First-principles data

compound & case & method & remark & Ga···Cl distance in the product between the atoms meant to bond [angstrom] \\
\hline
GaN(0001) surface with 3/4 ML OH and 1/4 ML H2O atop the surface Ga atoms & etch step *Ga + *OH + HCl(g) + H2O(g) → *Ga-Cl + H2O(g) + H2O(g) (HCl turning OH into H2O, with H2O as the proton's relay), periodic surface cell, 1.05 nm² in area & r2SCAN+rVV10 & the polar slab has an unscreened field; the surface is metastable, as it has a lower form & 3.82 \\